DFT results

At the PET-MAD-S 1.6 (machine-learned potential) level, Mg3Zn2Sn [P4/mmm] shows a ΔH_f of -0.1 eV/atom.
According to DFT-LDA, Mg2SeTe [I-42d] has a ΔH_f of -1.0 eV/atom.